Computed values

Q: What does r2SCAN+rVV10 give for AgBi<sub>6</sub>Zr<sub>6</sub>S<sub>19</sub>Cl<sub>5</sub> (P2<sub>1</sub>/m, monoclinic)?
A: The shear modulus is 12 GPa and the Young's modulus is 31 GPa.

Task: estimate the r2SCAN+rVV10 result for CsSc<sub>13</sub>In<sub>12</sub>Hf<sub>5</sub>Se<sub>36</sub> (P2/m, monoclinic).
Answer: shear modulus 15 GPa and Young's modulus 37 GPa

Task: estimate the r2SCAN meta-GGA result for Co<sub>2</sub>NiGe<sub>3</sub> (Cmmm, orthorhombic).
Answer: shear modulus 92 GPa and Young's modulus 233 GPa

Q: What does r2SCAN+U give for BaSr7Cu4(NO4)(AsO4)7 (Pm)?
A: The shear modulus is 22 GPa and the Young's modulus is 59 GPa.

Task: estimate the r2SCAN meta-GGA result for Sc<sub>3</sub>Nb<sub>2</sub>N<sub>4</sub>S<sub>2</sub> (R-3m, rhombohedral).
Answer: shear modulus 60 GPa and Young's modulus 146 GPa

Q: What does r2SCAN+rVV10 give for BiAsO<sub>4</sub> (P2<sub>1</sub>/m, monoclinic)?
A: The shear modulus is 31 GPa and the Young's modulus is 79 GPa.

Q: What does r2SCAN meta-GGA give for Hg<sub>2</sub>CdZnS<sub>4</sub> (I-42m, tetragonal)?
A: The shear modulus is 19 GPa and the Young's modulus is 52 GPa.

Task: estimate the r2SCAN+U result for perovskite CuSeO<sub>3</sub>.
Answer: shear modulus 40 GPa and Young's modulus 99 GPa

Task: estimate the r2SCAN meta-GGA result for Mg<sub>2</sub>Zn<sub>5</sub>AlOF<sub>15</sub> (Pmm2, orthorhombic).
Answer: shear modulus 45 GPa and Young's modulus 120 GPa

Task: estimate the r2SCAN meta-GGA result for Ho3PON4 (I4/mcm).
Answer: shear modulus 131 GPa and Young's modulus 321 GPa

Task: estimate the r2SCAN meta-GGA result for ZnGa<sub>2</sub>SiN<sub>4</sub> (Pmn2<sub>1</sub>, orthorhombic).
Answer: shear modulus 120 GPa and Young's modulus 301 GPa

Q: What does DFT-LDA give for Mg<sub>2</sub>V<sub>2</sub>C (P-3m1, trigonal)?
A: The shear modulus is 61 GPa and the Young's modulus is 139 GPa.

Task: estimate the r2SCAN+U result for Ni<sub>15</sub>VSi<sub>8</sub>O<sub>32</sub> (Cm, monoclinic).
Answer: shear modulus 96 GPa and Young's modulus 252 GPa

Task: estimate the r2SCAN meta-GGA result for Mn<sub>2</sub>Co<sub>8</sub>Ir<sub>10</sub>B (P-6m2, hexagonal).
Answer: shear modulus 90 GPa and Young's modulus 241 GPa

Q: What does r2SCAN meta-GGA give for orthorhombic CdP<sub>2</sub>?
A: The shear modulus is 30 GPa and the Young's modulus is 78 GPa.

Q: What does r2SCAN meta-GGA give for Y3TaN4 (Cmmm)?
A: The shear modulus is 151 GPa and the Young's modulus is 365 GPa.

Q: What does r2SCAN+rVV10 give for HfTi<sub>2</sub>O<sub>6</sub> (P321, trigonal)?
A: The shear modulus is 101 GPa and the Young's modulus is 263 GPa.

Q: What does r2SCAN meta-GGA give for KMnS2 (C2/m)?
A: The shear modulus is 11 GPa and the Young's modulus is 28 GPa.

Task: estimate the r2SCAN meta-GGA result for GaAlF6 (Fm-3m).
Answer: shear modulus 72 GPa and Young's modulus 183 GPa

Q: What does r2SCAN+rVV10 give for Ca<sub>3</sub>Sc<sub>8</sub>In<sub>3</sub>S<sub>16</sub> (R-3m, rhombohedral)?
A: The shear modulus is 34 GPa and the Young's modulus is 85 GPa.

Task: estimate the r2SCAN meta-GGA result for CaPb<sub>2</sub>MgO<sub>6</sub> (R3, rhombohedral).
Answer: shear modulus 55 GPa and Young's modulus 144 GPa

Task: estimate the r2SCAN meta-GGA result for TiGeO<sub>4</sub> (Cmmm, orthorhombic).
Answer: shear modulus 134 GPa and Young's modulus 338 GPa

Q: What does r2SCAN+rVV10 give for Ga<sub>2</sub>AlS<sub>4</sub> (P6<sub>3</sub>/mmc, hexagonal)?
A: The shear modulus is 24 GPa and the Young's modulus is 60 GPa.

Q: What does r2SCAN meta-GGA give for W<sub>7</sub>Mn<sub>5</sub>Zn<sub>2</sub>Si<sub>22</sub> (P4/mmm, tetragonal)?
A: The shear modulus is 171 GPa and the Young's modulus is 401 GPa.